First-principles data

[HSE06 on r2SCAN geometries] underdense amorphous InGaZnO4 of density 5.53 g/cm³, O atom (bonded to 3 In; to 4 In without the defect; 2.58 Å from the defect) at an O vacancy holding one H (charge -1; as H on metal; the missing O was bonded to 3 In and 1 Ga; nearest metals Zn at 1.4 Å, In at 1.8 Å, In at 2.3 Å, Ga at 3.0 Å and Ga at 3.5 Å) (remark: such values missed their lab check; a learned potential made the glass; metals trap two of the electrons, and in HSE06 such forms are almost never as stable as charge +1; includes a lasting rearrangement of the glass): ¹⁷O quadrupolar coupling constant C_Q = 5.35 MHz
[LAK on r2SCAN geometries] a-InZnO (In:Zn = 1:5), O atom (neighbours Zn at 2.03 Å (which has 3 O), Zn at 2.03 Å (5 O), Zn at 2.05 Å (4 O), Zn at 2.10 Å (4 O), Zn at 2.23 Å (5 O); 2.54 Å from the defect) at interstitial H (charge -1; as H on metal; nearest metals Zn at 1.6 Å, Zn at 1.7 Å, Zn at 2.4 Å, Zn at 2.6 Å and Zn at 3.1 Å) (remark: such values missed their lab check; a learned potential made the glass; usually not the lowest form at this charge): ¹⁷O quadrupolar coupling constant C_Q = 2.41 MHz, EFG asymmetry parameter η = 0.69
[r2SCAN with semicore states] a-InZnO (In:Zn = 1:3), O atom (bonded to 1 In and 3 Zn at 1.93 to 2.17 Å), quenched sample no. 2, free of defects (remark: such values missed their lab check; a learned potential made the glass; the sign means little, as η is near 1): ¹⁷O quadrupolar coupling constant C_Q = -3.22 MHz
[LAK on r2SCAN geometries] a-In–Ga–Zn–O with cation ratio In:Ga:Zn = 2:1:1, O atom (bonded to 2 In and 2 Zn; 3.80 Å from the defect) at an O vacancy holding two H (charge +2; as one H on metal and a hydroxyl; the missing O was bonded to 2 In and 2 Zn; nearest metals Zn at 1.9 Å, In at 2.2 Å, In at 2.2 Å, Zn at 2.6 Å and Zn at 3.5 Å) (remark: such values missed their lab check; a learned potential made the glass): ¹⁷O quadrupolar coupling constant C_Q = 2.75 MHz
[r2SCAN with semicore states] amorphous In-Ga-Zn oxide (In:Ga:Zn = 5:1:3), O atom (bonded to 3 In and 1 Zn at 2.12 to 2.20 Å), defect-free, quenched sample 1 (remark: such values missed their lab check; a learned potential made the glass): ¹⁷O quadrupolar coupling constant C_Q = 2.88 MHz
[HSE06 on r2SCAN geometries] a-In–Ga–Zn–O with cation ratio In:Ga:Zn = 4:1:1, O atom (bonded to 2 In and 1 Ga at 1.95 to 2.21 Å), quenched sample no. 1, free of defects (remark: such values missed their lab check; a learned potential made the glass; the sign means little, as η is near 1): ¹⁷O quadrupolar coupling constant C_Q = -3.61 MHz
[LAK on r2SCAN geometries] a-In–Ga–Zn–O with cation ratio In:Ga:Zn = 1:4:1, O atom (bonded to 4 Ga; 3.62 Å from the defect) at an O vacancy (charge 0; the missing O was bonded to 3 Ga; nearest metals Ga at 1.6 Å, Ga at 1.7 Å, Ga at 2.4 Å, Ga at 2.8 Å and Ga at 3.2 Å) (remark: such values missed their lab check; a learned potential made the glass): ¹⁷O quadrupolar coupling constant C_Q = 2.71 MHz
[r2SCAN] a-In–Ga–Zn–O with cation ratio In:Ga:Zn = 1:3:6, O atom (bonded to 2 Ga and 1 Zn; 2.82 Å from the defect) at an O vacancy holding one H (charge -1; as H on metal; the missing O was bonded to 1 Ga and 3 Zn; nearest metals Ga at 1.7 Å, Zn at 2.0 Å, Zn at 2.7 Å, Zn at 3.1 Å and Zn at 3.2 Å) (remark: such values missed their lab check; a learned potential made the glass; it may ionize in a larger cell; metals trap two of the electrons, and in HSE06 such forms are almost never as stable as charge +1): ¹⁷O quadrupolar coupling constant C_Q = 5.77 MHz, EFG asymmetry parameter η = 0.47
[r2SCAN] a-In–Ga–Zn–O with cation ratio In:Ga:Zn = 3:1:1, O atom (bonded to 1 In, 1 Ga and 1 Zn; 3.31 Å from the defect) at an O vacancy (charge +2; the missing O was bonded to 2 In and 2 Zn; nearest metals In at 2.2 Å, In at 2.3 Å, Zn at 2.4 Å, Zn at 2.8 Å and Zn at 3.0 Å) (remark: such values missed their lab check; a learned potential made the glass): ¹⁷O quadrupolar coupling constant C_Q = 3.50 MHz, EFG asymmetry parameter η = 0.77
[LAK on r2SCAN geometries] amorphous In-Ga-Zn oxide (In:Ga:Zn = 4:2:3), O atom (bonded to 4 In; 3.42 Å from the defect) at interstitial H (charge -1; as a hydroxyl; nearest metals In at 2.6 Å, In at 2.7 Å, In at 3.0 Å, Zn at 3.0 Å and In at 3.2 Å) (remark: such values missed their lab check; a learned potential made the glass; metals trap two of the electrons, and in HSE06 such forms are almost never as stable as charge +1): ¹⁷O quadrupolar coupling constant C_Q = 2.12 MHz
[HSE06 on r2SCAN geometries] a-In–Ga–Zn–O with cation ratio In:Ga:Zn = 2:1:2, O atom (bonded to 2 In and 1 Ga; 2.67 Å from the defect) at interstitial H (charge +1; as a hydroxyl; nearest metals In at 2.6 Å, In at 2.7 Å, Zn at 2.7 Å, Zn at 2.8 Å and Zn at 3.0 Å) (remark: such values missed their lab check; a learned potential made the glass): ¹⁷O quadrupolar coupling constant C_Q = 6.01 MHz
[r2SCAN] a-In–Ga–Zn–O with cation ratio In:Ga:Zn = 2:2:1, O atom (bonded to 1 In and 2 Ga; 3.32 Å from the defect) at interstitial H (charge +1; as a hydroxyl; nearest metals In at 2.4 Å, In at 2.6 Å, Ga at 2.7 Å, In at 3.1 Å and In at 3.3 Å) (remark: such values missed their lab check; a learned potential made the glass; includes a lasting rearrangement of the glass): ¹⁷O quadrupolar coupling constant C_Q = 3.90 MHz, EFG asymmetry parameter η = 0.86
[HSE06 on r2SCAN geometries] In2O3 with an amorphous structure, O atom (bonded to 4 In; 2.95 Å from the defect) at interstitial H (charge -1; as a hydroxyl; nearest metals In at 2.6 Å, In at 2.7 Å, In at 3.0 Å, In at 3.1 Å and In at 3.2 Å) (remark: such values missed their lab check; a learned potential made the glass; it may ionize in a larger cell; metals trap two of the electrons, and in HSE06 such forms are almost never as stable as charge +1; includes a lasting rearrangement of the glass): ¹⁷O quadrupolar coupling constant C_Q = -1.05 MHz
[HSE06 on r2SCAN geometries] a-In–Ga–Zn–O with cation ratio In:Ga:Zn = 3:1:2, O atom (bonded to 1 In and 3 Zn; to 1 In and 2 Zn without the defect; 3.33 Å from the defect) at interstitial H (charge -1; as a hydroxyl; nearest metals Zn at 2.5 Å, Ga at 2.6 Å, Zn at 2.6 Å, Zn at 2.6 Å and In at 2.7 Å) (remark: such values missed their lab check; a learned potential made the glass; it may ionize in a larger cell; metals trap two of the electrons, and in HSE06 such forms are almost never as stable as charge +1; includes a lasting rearrangement of the glass; the sign means little, as η is near 1): ¹⁷O quadrupolar coupling constant C_Q = -2.03 MHz
[LAK on r2SCAN geometries] a-InGaO (In:Ga = 3:1), O atom (bonded to 3 In at 2.09 to 2.21 Å), quenched sample no. 3, free of defects (remark: such values missed their lab check; a learned potential made the glass): ¹⁷O quadrupolar coupling constant C_Q = 4.50 MHz
[LAK on r2SCAN geometries] a-In–Ga–Zn–O with cation ratio In:Ga:Zn = 1:3:2, O atom (bonded to 1 In, 1 Ga and 1 Zn at 1.92 to 2.05 Å), quenched sample no. 7, free of defects (remark: such values missed their lab check; a learned potential made the glass): ¹⁷O quadrupolar coupling constant C_Q = -3.74 MHz